r2SCAN run on BiTlKF6 (#143) finished: K_0 = 46 GPa
r2SCAN+rVV10 run on BaPbSn (P2/m) finished: K_0 = 37 GPa
r2SCAN+U run on YMo3O6 (Ia-3) finished: K_0 = 174 GPa
r2SCAN+U run on Ti4Cr3Li11O18 (#12) finished: K_0 = 124 GPa
r2SCAN run on SnGe7P16 (Pm) finished: K_0 = 19 GPa
r2SCAN+U run on Mn2NiO4 (#8) finished: K_0 = 174 GPa; vs observed: Mn2NiO4 (Fd-3m): bulk modulus = 206 GPa
r2SCAN run on NiNa2SiO4 (#10) finished: K_0 = 146 GPa
r2SCAN run on B2 AlSc finished: K_0 = 82 GPa
r2SCAN+U run on FeBaO2 (#152) finished: K_0 = 86 GPa
r2SCAN run on Ru2CaO4 (#62) finished: K_0 = 200 GPa
r2SCAN run on Mn2BaSbP (#107) finished: K_0 = 47 GPa
r2SCAN+U run on Ni5Sr10O19 (#71) finished: K_0 = 114 GPa